DFT results

formula	space group	case	theory	remark	result
cesium rubidium thallium chloride (Cs3RbTl2Cl10)	Pmm2, orthorhombic	-	DFT-PBEsol	doubtful	hole effective mass m_h* harmonically averaged over directions 1.893 m₀
intermetallic MgSc2Zn	Fm-3m, cubic	(110) slab, 4.8 Å film	BEEF-vdW	-	vacuum work function 3.9 eV
intermetallic Ta3MoW2Al2	I4mm, tetragonal	-	optB88-vdW	-	atomic volume 17 Å3/atom
GeNiP3	Cc, monoclinic	(010) slab, 10.6 Å film	PBEsol+DMFT	-	computed band gap 0.0 eV
CHf4N3	C2/m, monoclinic	-	vdW-DF3-opt1	-	D(E) averaged from about 0.4 eV below to about 0.4 eV above E_F 0.267 states/eV per atom
lead zirconium titanium oxide (Pb3Zr2TiO9)	P3m1, trigonal	neutral V_Pb defect (site 1 of 3), 30-atom cell	DFT-PBEsol	doubtful: the moment doesn't fit the electron count, so bands are partly filled on this k-mesh	total spin magnetic moment of the cell 1.496 Bohr magnetons; max. atomic spin moment m_s 0.166 Bohr magnetons
BaLaNi2As2	P-3m1	-	r2SCAN+rVV10	-	D(E) averaged from about 0.4 eV below to about 0.4 eV above E_F 0.605 states/eV per atom
intermetallic TaCoAl5	P4/mmm, tetragonal	Ru_Co defect, 1 in 4	WC	-	D(E) averaged from about 0.4 eV below to about 0.4 eV above E_F 0.466 states/eV per atom
Ge3Sn2Te5	R3m, rhombohedral	-	DFT (LDA)	-	B_0 43 GPa
tantalum selenide (Ta5Se2)	-	neutral V_Se defect in a sheet, 28-atom cell	DFT-PBEsol	-	D(E) averaged from about 0.4 eV below to about 0.4 eV above E_F 0.653 states/eV per atom
GeO2	Pnma	(001) surface, 12.2 Å film	hybrid DFT (HSE06)	-	conduction band minimum below the vacuum level 6.1 eV
Ba2TiRuO6	Cmmm	-	DFT-PBEsol	doubtful: it relaxed to a cell whose proportions differ from the given one's by over 8%	D(E) averaged from about 0.4 eV below to about 0.4 eV above E_F 0.357 states/eV per atom; max. atomic spin moment m_s 0.000 Bohr magnetons